orthorhombic CuK2P in Cmcm, orthorhombic, substitutional Ni impurity at the Cu site, substitution level 1/8
functional: optPBE-vdW
remark: doubtful: it includes the strain energy of another functional's geometry
energy of substitution: 0.56 eV

rhombohedral Mn3O7Zn in R-3, rhombohedral, substitutional Li impurity at the Zn site, substitution level 1/4
functional: HSE06
remark: not the ground state; doubtful: it includes the strain energy of another functional's geometry
energy of substitution: 1.49 eV

orthorhombic ordered Ga0.75Al0.25P0.25As0.75 in Pmm2, orthorhombic, substitutional Zn impurity at the Al site, substitution level 1/4
functional: HSE06
remark: doubtful: it includes the strain energy of another functional's geometry
energy of substitution: 1.52 eV

tetragonal Ga2Mg in I4/mmm, tetragonal, substitutional In impurity at the Mg site, substitution level 1/9
functional: LDA
remark: doubtful: it includes the strain energy of another functional's geometry
energy of substitution: 0.42 eV

orthorhombic Cu3Ga8Pd2 in Cmmm, orthorhombic, substitutional Si impurity at the Ga site (next to 4 Cu, 4 Ga and 2 Pd), substitution level 1/16
functional: SOGGA
remark: doubtful: it includes the strain energy of another functional's geometry
energy of substitution: 0.14 eV

orthorhombic ordered AlP0.25As0.5Sb0.25 in Amm2, orthorhombic, substitutional Te impurity at the As site, substitution level 1/12
functional: PBEsol
remark: doubtful
energy of substitution: 0.74 eV

SiTe, substitutional Al impurity at the Si site in a sheet, substitution level 1/18
functional: r2SCAN
remark: doubtful
energy of substitution: -0.71 eV

hexagonal Hf6MnZr2 in P-62m, hexagonal, substitutional Ti impurity at the Zr site, substitution level 1/6
functional: MACE-MPA-0 (machine-learned potential)
energy of substitution: -0.12 eV

tetragonal Cu2SbTi in P4/mmm, tetragonal, substitutional Ge impurity at the Sb site, substitution level 1/8
functional: r²SCAN+D3(BJ)
energy of substitution: -0.29 eV

bixbyite In2O3 in Ia-3, Ti substituting for In (site 1 of 2), 1 in 16
functional: SCAN+rVV10
remark: doubtful: it includes the strain energy of another functional's geometry
energy of substitution: -3.42 eV

orthorhombic In4NiPd in Fmmm, orthorhombic, substitutional Zn impurity at the In site, substitution level 1/16
functional: MS-B86bl
remark: doubtful: it includes the strain energy of another functional's geometry
energy of substitution: 0.22 eV

hcp Co, Sb on a lattice site, substitution level 1/36
functional: PBEsol
energy of substitution: 0.43 eV

rocksalt SSc in Fm-3m, cubic, substitutional Ba impurity at the Sc site, substitution level 1/16
functional: r2SCAN
remark: doubtful: it includes the strain energy of another functional's geometry
energy of substitution: 1.44 eV

orthorhombic ordered In0.25Ga0.25Al0.5N in Amm2, orthorhombic, substitutional As impurity at the N site (next to 2 Al and 2 Ga), substitution level 1/32
functional: PBEsol
energy of substitution: 2.17 eV

tetragonal As5Ga7P2 in I-4m2, tetragonal, substitutional Sb impurity at the As site (site 3 of 3), substitution level 1/10
functional: PET-MAD-S 1.6 (machine-learned potential)
energy of substitution: 0.64 eV

Sr3Fe3Si2NbO14 in P321, B substituting for Si, 1 in 6
functional: BEEF-vdW
remark: not the ground state; doubtful: it includes the strain energy of another functional's geometry
energy of substitution: 3.11 eV

cubic CoU in I2_13, cubic, substitutional Pt impurity at the Co site, substitution level 1/16
functional: HSE06
remark: doubtful: it includes the strain energy of another functional's geometry
energy of substitution: -0.74 eV

scheelite-type BaO4W, substitutional Ru impurity at the W site, substitution level 1/4
functional: r²SCAN+rVV10
remark: doubtful: it includes the strain energy of another functional's geometry
energy of substitution: 6.43 eV

monoclinic AsRuSe in P2_1, monoclinic, substitutional C impurity at the As site (site 1 of 2), substitution level 1/12
functional: r²SCAN+D3(BJ)-ATM
remark: doubtful: it includes the strain energy of another functional's geometry
energy of substitution: 3.92 eV

tetragonal Co2Fe13Ni in P4/mmm, tetragonal, substitutional Pd impurity at the Co site (site 1 of 2), substitution level 1/4
functional: MACE-MPA-0 (machine-learned potential)
energy of substitution: 0.47 eV

tetragonal B2GaMg2Rh5 in P4/mbm, tetragonal, substitutional Pb impurity at the Ga site, substitution level 1/4
functional: PBEsol
energy of substitution: 2.18 eV

Cu2CdGeS3Te in Cm, Pb substituting for Cu, 1 in 8
functional: vdW-DF3-opt2
remark: doubtful: it includes the strain energy of another functional's geometry
energy of substitution: 0.84 eV

orthorhombic ordered Cd0.5Hg0.25Zn0.25Se in Amm2, orthorhombic, substitutional Al impurity at the Cd site, substitution level 1/8
functional: rev-vdW-DF2
remark: doubtful: it includes the strain energy of another functional's geometry
energy of substitution: -0.23 eV

L10 AuCu in P4/mmm, Ca substituting for Cu, 1 in 16
functional: r2SCAN
energy of substitution: -0.65 eV

Nb2Ru6B in Fm-3m, Ti substituting for Nb, 1 in 8
functional: PET-OMat-S (machine-learned potential)
energy of substitution: -0.19 eV

orthorhombic Sc3Se2 in Pnma, orthorhombic, substitutional In impurity at the Sc site (site 2 of 3), substitution level 1/24
functional: HSE06
remark: doubtful: it includes the strain energy of another functional's geometry
energy of substitution: 1.68 eV

hexagonal ordered ScAs0.5Sb0.5 in P6_3/mmc, hexagonal, substitutional Bi impurity at the Sb site, substitution level 1/8
functional: HSE06
remark: doubtful: it includes the strain energy of another functional's geometry
energy of substitution: 0.58 eV

GaNTi2 MAX phase, substitutional Hf impurity at the Ti site, substitution level 1/16
functional: r²SCAN+rVV10
remark: doubtful: it includes the strain energy of another functional's geometry
energy of substitution: 0.43 eV

trigonal S5Se5Sn4Ti in P3m1, trigonal, substitutional P impurity at the Se site (site 3 of 5), substitution level 1/15
functional: r²SCAN+D3(BJ)
energy of substitution: 2.07 eV

triclinic CaCuO8W2 in P-1, triclinic, substitutional F impurity at the O site (site 4 of 4), substitution level 1/32
functional: r²SCAN+D3(BJ)
remark: doubtful: it includes the strain energy of another functional's geometry
energy of substitution: -1.22 eV

rocksalt NY, substitutional As impurity at the N site, substitution level 1/27
functional: HSE06
energy of substitution: 2.97 eV

La2Ru2GeSi in P4mm, Al substituting for Si, 1 in 4
functional: vdW-DF2
remark: doubtful: it includes the strain energy of another functional's geometry
energy of substitution: 0.13 eV